DFT results

Crystal  Theory  Remark  log10 of the reverse rate constant in s⁻¹ at 300 °C, per site at unit coverages
formation of 2 OH* from H₂O* and O* on the Si-terminated (111) facet of CoSi₂  harmonic transition-state theory on rev-vdW-DF2  this method missed its lab check on barriers; a lower minimum than the products' lies just after the saddle; no saddle, as the path falls straight to the products  4.0